Task: estimate the r²SCAN+rVV10, at 300 K with vibrations result for Er4Sb3 (I-43d).
Answer: volume at 300 K with vibrations by r2SCAN 26.59 Å³ per atom

Task: estimate the r²SCAN+rVV10 result for CaCd2S3 (Imm2, No. 44).
Answer: density 3.73 g/cm³, energy above competing phases 136 meV/atom and cohesive energy 3.57 eV/atom

Task: estimate the r2SCAN result for NdGeH (Cmcm).
Answer: energy of formation -0.8 eV per atom

Q: What does r²SCAN+rVV10 give for CeS2Br2 (C2/m)?
A: The bulk modulus is 15 GPa.

Task: estimate the G0W0@r²SCAN (with r²SCAN's spin-orbit coupling added) result for GaAlCl4 (P21/c, No. 14).
Answer: computed least direct gap by G0W0 with spin-orbit coupling 7.45 eV and computed excess of the least direct gap over the band gap by G0W0 with spin-orbit coupling 0.05 eV

Q: What does r2SCAN give for Zr4NbC5 (R-3m, No. 166)?
A: The density is 6.79 g/cm³, the energy above competing phases is 9 meV/atom, the cohesive energy is 7.66 eV/atom and the states at Fermi level is 0.24 per eV per atom.

Q: What does r2SCAN give for BaCuO2 (P4/mmm, No. 123)?
A: The volume is 15 Å³ per atom.

Q: What does r²SCAN0 give for NaAg2GaF6 (P21/c, No. 14)?
A: The static permittivity is 7.

Q: What does r2SCAN give for the (111) facet of InP3O9 (Cc, No. 9) (remark: may be polar)?
A: The surface energy is 1.0 J/m².

Task: estimate the r²SCAN+rVV10 result for Nb3C2 (C2/m, No. 12).
Answer: volume 13 Å³ per atom

Task: estimate the r²SCAN+rVV10, without spin-orbit coupling, averaged at 300 K, over all directions result for HgGa4As4S (R3m, No. 160).
Answer: mean hole mass 0.36 mₑ

Q: What does r2SCAN give for the (401) facet of BaRhCd (C2/m, No. 12)?
A: The work function is 2.9 eV.

Task: estimate the r2SCAN result for pyrochlore Cd2Ta2O7.
Answer: density 8.27 g/cm³, energy above competing phases -24 meV/atom and cohesive energy 5.95 eV/atom

Task: estimate the PBEsol result for the (010) facet of In4Se3 (Pnnm, No. 58).
Answer: surface energy 0.3 J/m²

Task: estimate the r2SCAN result for SrMg2P2 (P-3m1, No. 164).
Answer: volume 23 Å³ per atom

Task: estimate the r²SCAN+U result for NaCaMgFeSi4O12 (C2, No. 5).
Answer: largest atomic moment 4.03 μB, magnetisation 0.00 T and lead of parallel spins over the best other order -4 meV per magnetic atom